TlGaSSe (P63mc), +1.2% biaxial strain in the (0001) plane by rVV10 → strain normal to the (0001) plane -0.862 %
monoclinic ZnBa<sub>2</sub>O<sub>2</sub>Br<sub>2</sub> (No. 12) by rVV10 (remark: doubtful) → hole mass (harmonic mean over directions) 2.155 m_e